First-principles data

ZrHf3CP3 (space group Amm2, #38)
functional: PET-OMAD-S (machine-learned potential)
bulk modulus K: 158 GPa

niobium tungsten silicide (NbWSi) (space group P-62m, #189)
functional: DFT (LDA)
calculated electronic band gap: 0.00 eV

AuAg intermetallic (space group R-3m, #166), relaxed from R-3m
functional: DFT-PBE
volume: 17.8 Å³ per atom

LaYAl2O6 (space group I-42m), -1.5% biaxial strain in the (001) plane
functional: DFT (r2SCAN)
calculated minimum direct band gap: 4.040 eV